| compound | symmetry | case | method | total energy per atom referenced to zero strain [meV atom⁻¹] | mean in-plane stress (negative in compression) [GPa] |
|---|---|---|---|---|---|
| Zn7S4Se3 | R3m | +1.5% biaxial strain in the (0001) plane, other dimensions held | PET-OMat-S (machine-learned potential) | 4.470 | 2.133 |